Task: estimate the r2SCAN+rVV10 result for C17H13AgClN3S (space group P-1).
Answer: E_form 0.01 eV/atom

Q: What does r2SCAN+U give for FeAg2F8 (space group P-3m1)?
A: The theoretical band gap E_g is 0.00 eV.

Q: What does r2SCAN+rVV10 give for PaRb3Ge2Te6 (space group C2/m)?
A: The theoretical lowest direct bandgap is 1.19 eV and the theoretical band gap with SOC is 0.99 eV.

Q: What does DFT-HSE06 give for Cu3VTe2S2 (space group Cmm2)?
A: The theoretical band gap E_g is 1.28 eV.

Q: What does r2SCAN+rVV10 give for Na2Pb2USe6 (space group C2/m)?
A: The mean atoms-in-molecules (AIM) charge on Na is 0.86 e, the mean atoms-in-molecules (AIM) charge on Pb is 0.96 e, the mean atoms-in-molecules (AIM) charge on U is 1.99 e and the mean atoms-in-molecules (AIM) charge on Se is -0.94 e.

Q: What does r2SCAN+U shifted to the HSE06 gap give for MoNaRbF6 (space group P-31c)?
A: The n(E ⊥ c) at 589 nm is 1.46 and the n_c(589 nm) is 1.45.

Q: What does r2SCAN+rVV10 give for Sn-119 Mossbauer data on SnCa2Sb4 (space group P-4m2)?
A: The Sn Mössbauer shift δ (w.r.t. CaSnO3 or SnO2) is 2.04 mm/s, the nuclear quadrupole splitting of Sn is -0.05 mm/s, the EFG V_zz (Sn) is 0.60 ×10²¹ V/m² and the (V_xx − V_yy)/V_zz at the Sn site is 0.00.

Q: What does DFT-r2SCAN give for MnMo4V5 (space group P4/mmm)?
A: The unscreened Drude plasma energy is 5.66 eV, the unscreened plasma energy (minimum over polarisation directions) is 4.21 eV, the energy of the lowest-lying plasmon is 11.32 eV, the localised surface plasmon Q factor (−ε_1/ε_2) for 633 nm light is 0.01, the solar absorptance α_s (opaque) is 35 % and the visible transmittance T_vis at a film thickness of 10 nm is 15 %.